Q: What does r2SCAN give for O on S's site next to Se on S's site in 2H-MoS2 [P63/mmc] (2H polytype, at the measured lattice, charge 0) (remark: such values missed their lab check, which had only other elements)?
A: The initial-state Mo 3d binding-energy shift from the perfect crystal (one atom 3.5 Å from the defect's centre) is 0.24 eV, the initial-state Mo 3d binding-energy shift from the perfect crystal (one atom 3.6 Å from the defect's centre) is -0.05 eV, the initial-state S 2p binding-energy shift from the perfect crystal (mean over 2 atoms 4.1 Å from the defect's centre) is -0.04 eV, the initial-state S 2p binding-energy shift from the perfect crystal (mean over 2 atoms 4.2 Å from the defect's centre) is 0.01 eV and the initial-state S 2p binding-energy shift from the perfect crystal (one atom 4.7 Å from the defect's centre) is -0.04 eV.